Computed values

Calculations on RbHSeO4 (space group P1, #1) with r2SCAN yield a powder SHG coefficient of 0.55 pm/V, a largest second-harmonic generation d coefficient for all-parallel polarisations of 0.99 pm/V and a nonlinear optical Miller delta δ_M of 0.215 pm/V. Calculations on ordered ZnSe0.2S0.8 (space group I-4m2, #119) (at 600 K) with r2SCAN yield an intragrain lattice thermal conductivity along a for a grain size of 100 nm of 4.5 W/(m K), a lattice contribution to the thermal conductivity along b within one grain of size 100 nm of 4.5 W/(m K) and a grain-interior phonon thermal conductivity parallel to c at 100 nm grain size of 2.9 W/(m K).